Formula, Symmetry, Theory, Magnetic moment [Bohr magnetons per atom]
FeCo2, C2/m, HSE06, 2.28